DFT results

CF3 adsorbed on amorphous HfO2 with 6.7 OH per nm² (coverage 0.84 per nm², intact) was studied in r²SCAN+rVV10 (remark: one small patch, and a learned potential made the glass), where its shortest bond from adsorbate C to surface O equals 1.31 Å, its shortest hydrogen bond (O-H···F, from the surface's H to the acceptor) equals 2.02 Å and its largest change in C-F bond length on adsorption equals 0.045 Å.